{"formula": "Al15CrSb12As4", "sg": "R3m", "xc": "HSE06 hybrid DFT", "theoretical band gap E_g [eV]": 0.6}
{"formula": "CaBaGe", "sg": "Pnma", "xc": "TASK", "theoretical band gap E_g [eV]": 1.0}
{"formula": "ZnBa4", "sg": "I4/mmm", "xc": "r²SCAN+rVV10", "theoretical band gap E_g [eV]": 0.0}
{"formula": "In8Cu7AgTe16", "sg": "I-4", "xc": "HSEsol", "theoretical band gap E_g [eV]": 1.0}